- WSc₂O₆(001) surface [P4₂/mnm], outermost layer Sc, subsurface 2 O, from the bulk band edges: HSE06 electron affinity (EA) 1.42 eV